optB88-vdW//rev-vdW-DF2 gives the reaction Hf(N(CH3)2)4(NH)* → Hf(HN(CH3)2)(N(CH3)2)3N* on Hf/N-terminated HfN(100) (remark: this method puts whole depositions too far uphill) a reaction energy (each species adsorbed separately) of 0.75 eV.
optB88-vdW//rev-vdW-DF2 predicts that the reaction Al(CH3)* → Al* + CH3* on Al-terminated γ-TiAl(110) precovered with 15.3 Al per nm² (periodic surface cell of 1.37 square nanometres) (remark: this method puts whole depositions too far uphill) has a reaction energy (each species adsorbed separately) of -0.04 eV.